{"compound": "diamond cubic Si", "space_group": "No. 227", "system": "substitutional Te adjacent to substitutional Te, net spin 0 μB at charge +2 and 1 μB at charge +1", "method": "HSE06", "remark": "it has rearranged away from the named sites; such energies were too low in their lab check", "vertical emission energy if radiative (electron capture at charge +2) [eV]": 0.28, "vertical photoionization energy (electron release from charge +1) [eV]": 0.35, "vertical emission energy if radiative (hole capture at charge +1) [eV]": 0.79, "vertical photoionization energy (hole release from charge +2) [eV]": 0.85}